SiGeO$_{4}$ (I$\bar{4}$m2) was studied in PBE, where its energy of mixing ΔE$_{mix}$ (reference states: SiO$_{2}$ and GeO$_{2}$, both in space group Fd$\bar{3}$m) equals 5.088 meV per atom.

Within optB88-vdW, Au$_{2}$K$_{6}$Si$_{5}$Ge$_{3}$ (Pm) is found to have a hole effective mass (harmonic mean over directions) of 0.704 m_e.

Within LDA, Ga$_{3}$In$_{3}$Sb$_{2}$As$_{4}$ (Cm) is found to have an average volume per atom of 26.8 Å3/atom.

Mo$_{2}$CrW$_{3}$N$_{6}$ (R3) was studied in PET-OMat-S (machine-learned potential), where its G$_{VRH}$ equals 216.9 GPa, its Hill-averaged Young's modulus equals 534.8 GPa, its C$_{11}$ equals 547.4 GPa, its C$_{12}$ equals 209.0 GPa, its C$_{13}$ equals 197.5 GPa and its C$_{33}$ equals 717.7 GPa.

ZnCdMg$_{6}$O$_{8}$ (P4/mmm) was studied in LDA, where its theoretical largest energy gap near the Fermi level equals 1.048 eV and its theoretical electronic gap between occupied and empty levels equals 1.048 eV.

Within PBE+D3(BJ), In on the Sn site (In$_{Sn}$) in SnTiSe$_{4}$ (P2$_{1}$/m) (25% In) is found to have a density of states within about 0.4 eV of the Fermi energy of 0.329 states/eV per atom.

Al$_{5}$P$_{3}$Sb$_{2}$ (Cm) was studied in PBE (remark: doubtful), where its m$_{e}$* equals 0.37 m_e.

Within PBE+D3(BJ), a neutral S monovacancy (V$_{S}$) (site 1 of 4) in MoTaS$_{4}$ (P$\bar{3}$m1) (36-atom cell) (remark: doubtful) is found to have a density of states within about 0.4 eV of the Fermi energy of 0.287 states/eV per atom.

GeSi5 (P3m1) was studied in HSE06@PBE, where its theoretical band gap equals 1.12 eV.

Within mBJ, GaScP$_{2}$O$_{8}$ (P$\bar{4}$) (remark: doubtful) is found to have a m$_{e}$* of 7.47 m_e.

Within PBE, TiZr$_{2}$N$_{3}$(10$\bar{1}$0) (P$\bar{3}$m1) (8.2 Å film) (remark: doubtful: it includes the strain energy of another functional's geometry) is found to have an E$_{surf}$ of 2.62 J/m2.

An ultrathin sheet of PTeAsSe$_{2}$ (Cm) (1 layer) was studied in HSE06@PBE, where its theoretical smallest valence-to-conduction band gap at the same k-point equals 0.775 eV.

Within PBE, Al$_{4}$NiPtIrRu (Pmmm) is found to have an E$_{form}$ of -0.83 eV/atom.

Within PBE, P on the C site (P$_{C}$) (site 2 of 2) in Zr$_{2}$CN (P$\bar{3}$m1) (1 in 9) is found to have a substitution energy of 0.41 eV.

Si$_{3}$GeO$_{8}$ (C2) was studied in PBEsol, where its hole effective mass (harmonic mean over directions) equals 2.370 m_e and its energy of mixing ΔE$_{mix}$ (reference states: SiO$_{2}$ and GeO$_{2}$, both in space group P41212) equals 6.795 meV per atom.

A neutral Ge monovacancy (V$_{Ge}$) in GeTi$_{3}$O$_{8}$ (C2/m) (48-atom cell, from the pure elements) was studied in LDA (remark: doubtful: it includes the strain energy of another functional's geometry), where its formation energy equals 10.26 eV.

A neutral Ti-on-Zr antisite (Ti$_{Zr}$) in TiZrN$_{2}$ (R$\bar{3}$m) (32-atom cell, from the pure elements) was studied in PBE, where its formation energy equals 0.13 eV.

Within LDA, zinc-blende boron monophosphide(1 1 0) (F$\bar{4}$3m) (16.0 Å film) is found to have an E$_{surf}$ of 2.41 J/m2.

Within r2SCAN, MnP-type rhodium monogermanide(0 0 1) (9.7 Å film) is found to have a density of states within about 0.2 eV of the Fermi energy of 0.535 states/eV per atom.

A neutral Se-on-Mo antisite (Se$_{Mo}$) (next to 5 S and 1 Se) in Mo$_{2}$W$_{2}$S$_{5}$Se$_{3}$ (Pm) (24-atom cell, from the pure elements) was studied in SevenNet-0+D3(BJ) (machine-learned potential), where its formation energy equals 4.18 eV.

Within PBE, the (100) surface of CGeSi4 (Imm2) (3.6 Å film) (remark: doubtful: it includes the strain energy of another functional's geometry) is found to have an E$_{surf}$ of 0.83 J/m2.

Within LDA, Se on the Br site (Se$_{Br}$) in Cs$_{4}$Cl$_{3}$Br (Pmmm) (1 in 4) is found to have an a-axis lattice constant of 3.997 angstrom, a lattice constant b of 5.708 angstrom, a unit cell dimension c of 11.41 angstrom, an avg. dopant–NN distance (8 neighbors) of 3.531 angstrom and a relative change in mean atomic volume of 0.046 %.

Within PBEsol, MoWSi$_{4}$(1 0 0) (C2/m) (7.8 Å film) is found to have a mean nearest-neighbour distance of 2.536 angstrom, a film thickness measured between the outermost atomic centers of 6.316 angstrom and a separation of the closest pair of atoms of 2.526 angstrom.

CuNiSb$_{2}$(11$\bar{2}$0) (P$\bar{3}$m1) (6.1 Å film) was studied in LDA (remark: doubtful: it includes the strain energy of another functional's geometry), where its E$_{surf}$ equals 1.12 J/m2.